DFT results

According to r²SCAN+U+rVV10, V₂OCl₄ (space group Pmmn) has a formation energy per atom of -1.73 eV/atom.
At the r²SCAN level, NaAl5P4Te2 (space group I-4m2) shows a volume of 23.5 A^3/atom.
According to r²SCAN+rVV10, Zn₂O(CN₂) (space group P4/nmm) has a crystallographic density Dx of 4.82 g/cm3, a ΔE vs. competing phases of 259 meV/atom and an atomization energy per atom of 4.33 eV/atom.
At the r²SCAN level, ordered Hf₀.₂₅Zr₀.₇₅O₂ (space group P1̄) shows a formation energy per atom of -3.77 eV/atom.
At the r²SCAN level, the (111) surface of Fe₆CoPt (space group Pm3̄) shows a surface energy γ of 2.26 J/m^2.
At the r²SCAN level, the (112) surface of Pd₂Pt₂In (space group C2/c) shows a work function φ of 5.03 eV.
At the r²SCAN level, ZrO2 (space group P-62m) shows a crystallographic density Dx of 6.83 g/cm3, a ΔE vs. competing phases of 121 meV/atom and an atomization energy per atom of 7.41 eV/atom. As measured, ZrO2 (P21/c) has a cohesive energy of 7.59 eV per atom (atomization enthalpy at 298 K, from measured heats, thermochemical cycle). As measured, ZrO2 (baddeleyite, P21/c) has a density of 5.89 g/cm³.
At the r²SCANh level, ZnAl₂S₄ (space group P2₁) shows a calculated bandgap of 4.29 eV. In the lab, ZnAl2S4 (layered hexagonal) shows a band gap of 4.36 eV.
According to r²SCAN, HgTeS₃ (space group P2₁/c) (remark: the crystal is unstable) has an energy released on O₂ uptake of 3.64 eV per molecule.
According to r²SCAN, GdV (space group P4/nmm) has a net magnetic moment μ of 3.82 μ_B/atom.
At the r²SCAN level, ScTi₂VRu₈Ge₃As (space group P4/mmm) shows a calculated bandgap of 0.00 eV.
According to r²SCAN, CeTiGe2 (space group Cmcm) has a volume of 21.9 A^3/atom.